Simulation summary

Ba2Nb5O9 (No. 123), K incorporated on the Ba sublattice, substituted fraction x = 1/4 by DFT (r2SCAN) → lattice constant a 4.161 Å, lattice constant c 12.26 Å, mean distance from the doped site to its 12 nearest neighbours 2.926 Å, change in volume per atom -0.745 %
Hf2TaC2N (No. 156), neutral Hf vacancy defect (next to 3 C and 3 N), periodic cell with 54 atoms by HSE12s → density of states within about 0.4 eV of the Fermi level 0.184 states/eV per atom
Tl2SeI4 (No. 139), neutral Tl vacancy defect, periodic cell with 28 atoms by DFT (PBEsol) (remark: doubtful) → net spin moment of the cell 0.249 μB, largest spin moment on one atom 0.021 μB
ordered Sn0.5Ge0.5 (No. 186) by vdW-DF3-opt1 → density of states within about 0.2 eV of the Fermi level 0.038 states/eV per atom
C54-titanium disilicide, Cr incorporated on the Si sublattice, substituted fraction x = 1/24 by DFT (PBEsol) → density of states within about 0.4 eV of the Fermi level 0.439 states/eV per atom
Sn3Ge8Si (No. 25), neutral Sn vacancy defect (next to 2 Si and 2 Sn), periodic cell with 24 atoms by DFT (r2SCAN) → mean outward shift of the defect site's first shell of neighbours -0.622 Å, largest shift of a host atom 2.259 Å
ScPd2In7 (No. 139) by DFT (r2SCAN) → volume 22 Å³/atom
Cu2CdSnS2Se2 (No. 5), Ga incorporated on the Sn sublattice, substituted fraction x = 1/4 by hybrid DFT (HSE06) → calculated gap between filled and empty levels 0.000 eV
TiAu4 (No. 87), (100) facet, 9.7 Å thick film by DFT (PBEsol) → work function 5.1 eV
SrPdNiGa5 (No. 44), (010) facet, 7.1 Å thick film by PET-OMat-S (machine-learned potential) → surface energy 0.8 J/m2
HfSnTe4 (No. 156), Al incorporated on the Sn sublattice, substituted fraction x = 1/4 by DFT-LDA → substitution energy -0.8 eV
BaAuBiSe3 (No. 11), (001) facet, 9.1 Å thick film by hybrid DFT (HSE06) → electron affinity 3.6 eV
BaGaAlSe4 (P4/nbm) by DFT (r2SCAN) → density 4.450 g/cm³, mean distance to the nearest neighbour 2.549 Å, lattice constant a 8.117 Å, lattice constant c 6.229 Å, mean distance from Se to its 2 nearest neighbours 2.413 Å
Ba2Sn3PbTe6 (No. 8) by hybrid DFT (HSE06) → calculated band gap 1.3 eV
TaPt5 (No. 65), (010) facet, 11.8 Å thick film by DFT (PBEsol) → density of states within about 0.2 eV of the Fermi level 0.715 states/eV per atom
Cs2PbSbH (No. 11), Sn incorporated on the Sb sublattice, substituted fraction x = 1/8 by HISS → calculated widest gap near the Fermi level 0.915 eV, calculated gap between filled and empty levels 0.915 eV, net spin moment of the cell 1 μB, largest spin moment on one atom 0.377 μB
PtPd12Bi3 (P4/mmm), neutral Pt-on-Bi antisite (site 2 of 2), 32-atom cell, from the pure elements by MS-B86bl (remark: doubtful: it includes the strain energy of another functional's geometry) → defect formation energy 1.2 eV
NiAu2In (No. 123) by DFT-LDA → density of states within about 0.4 eV of the Fermi level 0.477 states/eV per atom
MnFe2Ni3 (No. 12), (100) facet, 14.9 Å thick film by SOGGA → density of states within about 0.2 eV of the Fermi level 1.179 states/eV per atom, spin polarisation near the Fermi level -59.35 %, largest spin moment on one atom 3.199 μB
Sr2Ir2InSi (P4mm), neutral Sr vacancy (9-fold site), 24-atom cell, from the pure elements by hybrid DFT (HSE06) (remark: doubtful: it includes the strain energy of another functional's geometry) → defect formation energy 1.5 eV
VPd5Au2 (No. 139), neutral H interstitial, 32 atoms per supercell, pure elements as reference by hybrid DFT (HSE06) (remark: doubtful: it includes the strain energy of another functional's geometry) → defect formation energy -3.0 eV
LaYIn6 (P4/mmm) by DFT-LDA → density of states within about 0.4 eV of the Fermi level 0.478 states/eV per atom
Ti2Ni (No. 227), Ag incorporated on the Ti sublattice (6-fold site), substituted fraction x = 1/16 by r2SCAN+rVV10 → density of states within about 0.4 eV of the Fermi level 1.231 states/eV per atom
YB2C2 (No. 140), (101) facet, 12.7 Å thick film by WC → work function 3.1 eV